{"compound": "Cu2Ti", "space_group": "#191", "method": "DFT (LDA)", "softest optical mode frequency at q = 0 (negative if unstable) [cm⁻¹]": 81.50}
{"compound": "Cs2BeO2", "space_group": "I4/mmm", "method": "hybrid DFT (HSE06)", "calculated electronic band gap [eV]": 4.21}
{"compound": "Ge7C", "space_group": "Cm", "method": "hybrid DFT (HSE06)", "atomic volume [Å^3/atom]": 19.8}
{"compound": "ordered AlP0.8As0.2", "space_group": "#119", "method": "PET-OMAD-S (machine-learned potential)", "incompressibility [GPa]": 80}
{"compound": "Cu2LaMg2", "space_group": "#139", "method": "r²SCAN+SOC", "atomic volume [Å^3/atom]": 21.1}
{"compound": "AgCo2Ru", "space_group": "#156", "method": "PET-OMat-S (machine-learned potential)", "formation enthalpy [eV/atom]": 0.30}
{"compound": "CoZr2", "space_group": "#139", "method": "PET-OMat-S (machine-learned potential)", "softest optical mode frequency at q = 0 (negative if unstable) [cm⁻¹]": 140.7}
{"compound": "BaBiCaF", "space_group": "#129", "method": "DFT (r2SCAN)", "softest optical mode frequency at q = 0 (negative if unstable) [cm⁻¹]": 40.63}
{"compound": "Se4Sn2Te2Zr", "space_group": "#156", "system": "+1.5% biaxial strain in the (0001) plane", "method": "rVV10", "electronic density of states near the Fermi level (within about 0.2 eV) [states/eV per atom]": 0.232, "strain-induced change in total energy [meV per atom]": 3.245, "mean in-plane stress σ∥ (positive = tensile) [GPa]": 1.195}
{"compound": "RbScTe2", "space_group": "#166", "method": "PET-MAD-S 1.6 (machine-learned potential)", "atomic volume [Å^3/atom]": 34.2}
{"compound": "Nb3Pd", "space_group": "#223", "method": "OFR2", "electronic density of states near the Fermi level (within about 0.4 eV) [states/eV per atom]": 1.126}
{"compound": "zinc-blende BeS", "system": "+3% biaxial strain in the (001) plane", "method": "DFT (r2SCAN)", "remark": "without LO-TO splitting", "maximum zone-center phonon frequency (no LO-TO splitting) [cm⁻¹]": 532}